crystal, symmetry, system, theory, result
rhombohedral ordered AlP0.5Sb0.5, R3m, -, WC, calculated minimum direct band gap 0.487 eV
trigonal NaHf2N3, P-3m1, -, M06, calculated minimum direct band gap 4.562 eV
cubic MgTiIrGa, F-43m, "+2% uniaxial strain along [111], other dimensions held", DFT-HSE06, calculated minimum direct band gap 1.685 eV; ΔE vs. the undeformed cell 5.318 meV/atom; uniaxial normal stress (compression negative) 5.793 GPa
orthorhombic Ba2PbF6, Immm, -0.8% biaxial strain in the (010) plane, DFT-r2SCAN, calculated minimum direct band gap 5.790 eV